First-principles data

| Formula | Space group | Functional | Result |
|---|---|---|---|
| Sr₃Sc₂O₆ | I4/mmm, #139 | r2SCAN | density 4.51 g cm⁻³; energy above the convex hull of competing phases 35 meV atom⁻¹; cohesion energy 6.14 eV/atom |
| Al₁₃Ti₃O₂₁ | P-3, #147 | r2SCAN | E_form -3.11 eV/atom |